Calculated properties

According to r2SCAN+rVV10, aniline adsorbed on bare Ge(111), with adatoms and rest atoms (2×2) (coverage 0.60 per nm², intact) (remark: a bond of the surface opens) has a min. d(N–Ge), adsorbate N to surface Ge of 2.13 Å, a largest change in C–N bond distance upon adsorption of 0.054 Å, a largest change in N–H bond distance upon adsorption of 0.013 Å and a largest change in C-C bond length on adsorption of -0.011 Å.